Crystal & Space group & Case & Theory & (0001) out-of-plane strain [%] \\
\hline
Zn2STe & R3m & -1.6% biaxial strain in the (0001) plane & DFT-PBEsol & 1.006 \\
MoWN₂ & P3̄m1, no. 164 & biaxial ε∥ = +2.4%, (0001) plane & DFT-PBE & -1.408 \\
Al₂Cu₃Ag₃ & R3̄m, no. 166 & biaxial ε∥ = -1.2%, (0001) plane & DFT-PBEsol & 0.957 \\
In₃Ag₃Mg₂ & P6̄m2, no. 187 & biaxial ε∥ = -2.4%, (0001) plane & DFT-PBE & 2.875 \\
wurtzite SiGe & P6₃mc, no. 186 & biaxial ε∥ = +2%, (0001) plane & DFT-PBEsol & -0.544 \\
InSc₄N₅ & R3̄m, no. 166 & biaxial ε∥ = +2.4%, (0001) plane & DFT-PBE & -1.098 \\
ThNi5 & P6/mmm & +1.5% biaxial strain in the (0001) plane & DFT-PBEsol & -1.106 \\
Cr₂Mo₄CN₅ & P3m1, no. 156 & biaxial ε∥ = -3.6%, (0001) plane & DFT-PBEsol & 2.261 \\
Al₂GaPAs₂ & P3m1, no. 156 & biaxial ε∥ = -3.6%, (0001) plane & DFT-PBEsol & 1.962 \\
NbNaO₃ & R3m, no. 160 & biaxial ε∥ = +1.6%, (0001) plane & DFT-r2SCAN & -1.357 \\
Sb10Te3 & R-3m & -1.5% biaxial strain in the (0001) plane & DFT-PBEsol & 1.785 \\
Zn2SSe & P3m1 & -2.4% biaxial strain in the (0001) plane & DFT-r2SCAN & 1.490 \\
Ge₃Br₂I₄ & P3̄m1, no. 164 & biaxial ε∥ = -2%, (0001) plane & rev-vdW-DF2 & 1.481 \\
In₄Se₃S & P3m1, no. 156 & biaxial ε∥ = -1.5%, (0001) plane & PBE+D3(BJ) & 0.977 \\
SnSi₇C₈ & R3m, no. 160 & biaxial ε∥ = +0.5%, (0001) plane & DFT-PBE & -0.106 \\
Bi₂Te₃ & R3̄m, no. 166 & biaxial ε∥ = -1%, (0001) plane & PBE+D3(BJ) & 1.060 \\
Al₃PdNiNd & P6₃/mmc, no. 194 & biaxial ε∥ = -0.5%, (0001) plane & DFT-PBEsol & 0.322 \\
PbEuSeTe & R3m, no. 160 & biaxial ε∥ = +0.75%, (0001) plane & DFT-PBEsol & -0.837 \\
AlIn₃PAs₃ & R3m, no. 160 & biaxial ε∥ = +1.5%, (0001) plane & DFT (LDA) & -0.887 \\
α-quartz GeO₂ & P3₂21, no. 154 & biaxial ε∥ = +1%, (0001) plane & DFT-PBEsol & -0.461 \\
MnZrO3 & R3c & -3% biaxial strain in the (0001) plane & DFT-PBE & 3.154 \\
V2O3 & R-3m & -0.8% biaxial strain in the (0001) plane & DFT-PBEsol & 2.038 \\
IrCu & P-6m2 & +0.75% biaxial strain in the (0001) plane & DFT-PBEsol & -0.588 \\
4H-ZnS & P63mc & +0.75% biaxial strain in the (0001) plane & DFT-PBEsol & -0.488 \\
8H-SiC & P63mc & +1.6% biaxial strain in the (0001) plane & DFT-PBE & -0.313 \\
Rh₂W₂C & R3̄m, no. 166 & biaxial ε∥ = -0.75%, (0001) plane & DFT-PBEsol & 0.604 \\
MoSeTe & P6₃mc, no. 186 & biaxial ε∥ = +0.5%, (0001) plane & rev-vdW-DF2 & -0.213 \\
rhombohedral BaTiO3 & R3m & +1.6% biaxial strain in the (0001) plane & DFT-PBE & -0.351 \\
wurtzite CdTe & - & biaxial ε∥ = +0.5%, (0001) plane & DFT-PBEsol & -0.375 \\
B₂NP & R3m, no. 160 & biaxial ε∥ = -1.5%, (0001) plane & DFT-PBE & 0.367 \\
GaS & R3̄m, no. 166 & biaxial ε∥ = +1.2%, (0001) plane & PBE+D3(BJ) & -0.689 \\
ZnBeS₂ & R3m, no. 160 & biaxial ε∥ = +2%, (0001) plane & DFT-PBEsol & -1.040 \\